Calculated properties

Compound  Space group  System  Theory  Result
SnGeSi2O8  P2/m  +1.2% biaxial strain in the (001) plane  DFT-PBE  longest distance from Ge to its first shell of neighbours 1.949 Å; strain normal to the (001) plane -1.227 %
ordered TiNbSi₁.₂₅Ge₀.₇₅  Pm  +1.5% uniaxial strain along [100]  DFT-PBEsol  longest distance from Ge to its first shell of neighbours 3.121 Å; mean transverse strain -0.595 %
CoNi₂GeSi₂  Pm  +1.5% biaxial strain in the (001) plane  DFT-PBEsol  longest distance from Ge to its first shell of neighbours 2.718 Å; strain normal to the (001) plane -2.099 %
ordered IrNiSi₀.₅Ge₁.₅  Pm  +3% biaxial strain in the (001) plane  DFT-PBEsol  longest distance from Ge to its first shell of neighbours 2.931 Å; strain normal to the (001) plane -3.139 %